Computed values

DD-r2SCAN + one-dimensional multiphonon theory with HSE06 coupling gives interstitial C (Cᵢ) in monoclinic HfO₂ (space group P2₁/c, monoclinic) (net spin moment: 0 μB for charge +4, 1 μB for charge +3, metastable defect configuration for charge +3) (remark: one charge is never the lowest (negative U); from an extrapolated curve; near or past the s-wave limit, so it only shows fast capture; such values missed their lab check badly, and real capture can be far faster) a direct multiphonon electron capture cross-section at 300 K, charge state +4 of 1.7e-13 cm².